DFT results

Calculations on Ni substituting for one Si atom at a depth of 5.0 Å in Si/Ti-terminated TiSi(210) (b < c < a setting) with RPBE on rescaled rev-vdW-DF2 geometries (remark: the same calculation in rev-vdW-DF2 missed its lab check on pure metals) yield an E_f(Ni_Si) referenced to solid Si and FM bulk Ni of 0.79 eV.
Calculations on the aqueous cleavage of the Si-O bond of Si(OH)2-O in the ring Si(OH)2O(Si(OH)2O) (a cluster model of strained SiO2) by HF with H3O⁺ (3 additional explicit water molecules, 1 M preassociated etchant, associative pathway) with r2SCAN-D4/SMD//B3LYP-D4 (remark: this method missed its lab check; no saddle was found, so a constrained structure stands in for it; in ωB97M-V/SMD it lies below a neighboring minimum, so is no barrier from that side) yield a ΔG of TS2 vs. separated reactants (Si–O cleavage, 25 °C) of -15.0 kJ mol⁻¹.
With ωB97M-V/SMD//B3LYP-D4, we obtain for the third transition state in the aqueous cleavage of the Si-O bond of SiF3-OAl(OH)2(H2O) (a cluster model of a silicate of Al) by HF (3 further explicit waters, etchant at 1 mol/L, associative path; at this point: Si-O forms) a Wiberg bond order (WBO) of the silicon–oxygen bond to the leaving group of 0.55, an IAO net charge q(Si) of the central atom of 2.07 e, an IAO atomic charge on the departing O atom of -0.83 e and a WBI of the forming Si–O bond of 0.04.
Calculations on an N atom (in H7NSi3; bonded to 3 Si) of reacted trisilylamine (split into H8NSi3 (on Hf and O) and H (on Hf)) on bare m-HfO2(001) surface (surface concentration Γ = 0.95 nm⁻²) with HSE06 ΔSCF on r2SCAN+rVV10 geometries (remark: its lab check passed, but had no case like this; the surface is metastable, as it has a lower form; other products may be lower) yield a binding energy Eb of the nitrogen 1s level with respect to the vacuum level of the surface without adsorbates (calibrated to one measured line) of 403.13 eV.